When Ti2CrMnO8 in Cm is calculated with PBEsol+DMFT, the largest local d moment surviving at long times in the paramagnet is 2.897 μB and the max. d-shell μ_inst is 3.098 μB.
We ran PBEsol+DMFT on CrFe2Al in F-43m and found that its largest local d moment surviving at long times in the paramagnet is 2.199 μB and its max. d-shell μ_inst is 2.712 μB.
When juangodoyite Na2CuC2O6 in P21/c is calculated with PBEsol+DMFT, the largest local d moment surviving at long times in the paramagnet is 0.836 μB and the max. d-shell μ_inst is 0.928 μB.
We ran PBEsol+DMFT on Heusler MnIr2Ga and found that its largest local d moment surviving at long times in the paramagnet is 3.701 μB and its max. d-shell μ_inst is 3.845 μB.
When a cobalt dopant on a vanadium site in VRh in P4/mmm (1 of 16 replaced) is calculated with PBEsol+DMFT, the largest local d moment surviving at long times in the paramagnet is 0.711 μB and the max. d-shell μ_inst is 1.959 μB.
When Zr2Ni2Sb in P4/mbm is calculated with PBEsol+DMFT, the largest local d moment surviving at long times in the paramagnet is 0.028 μB, the max. d-shell μ_inst is 1.011 μB and the quasiparticle mass enhancement is 1.074.
We ran PBEsol+DMFT on CaNbO3 in Pnma and found that its largest local d moment surviving at long times in the paramagnet is 0.263 μB, its max. d-shell μ_inst is 1.497 μB and its quasiparticle mass enhancement is 1.319.
When FePt4Pd4 in I4/mmm is calculated with PBEsol+DMFT, the largest local d moment surviving at long times in the paramagnet is 2.923 μB and the max. d-shell μ_inst is 3.061 μB.
We ran PBEsol+DMFT on an indium dopant on a silicon site in MnP-type palladium monosilicide in Pnma (1 of 16 replaced) and found that its largest local d moment surviving at long times in the paramagnet is 0.016 μB and its max. d-shell μ_inst is 0.777 μB.
We ran PBEsol+DMFT on FeRh3Al2 in P4/mmm and found that its largest local d moment surviving at long times in the paramagnet is 2.938 μB and its max. d-shell μ_inst is 3.069 μB.
When a tungsten dopant on a vanadium site (12-fold site) in V5Sb4 in I4/m (1 of 15 replaced) is calculated with PBEsol+DMFT, the largest local d moment surviving at long times in the paramagnet is 0.407 μB and the max. d-shell μ_inst is 2.000 μB.
When Fe6IrGa in R-3m is calculated with PBEsol+DMFT, the largest local d moment surviving at long times in the paramagnet is 2.220 μB and the max. d-shell μ_inst is 2.577 μB.
We ran PBEsol+DMFT on MnBiAsO5 in P-1 and found that its largest local d moment surviving at long times in the paramagnet is 4.851 μB and its max. d-shell μ_inst is 4.866 μB.
When the (010) surface of Cr2O3 in Immm (5.8 Å film) is calculated with PBEsol+DMFT (remark: not the ground state), the largest local d moment surviving at long times in the paramagnet is 2.892 μB and the max. d-shell μ_inst is 3.036 μB.
When NbPd3Au5 in Imm2 is calculated with PBEsol+DMFT, the largest local d moment surviving at long times in the paramagnet is 0.451 μB, the max. d-shell μ_inst is 1.819 μB and the quasiparticle mass enhancement is 1.165.
When Ru2Co2NiRh in Pmm2 is calculated with PBEsol+DMFT, the largest local d moment surviving at long times in the paramagnet is 0.820 μB, the max. d-shell μ_inst is 1.649 μB and the quasiparticle mass enhancement is 1.856.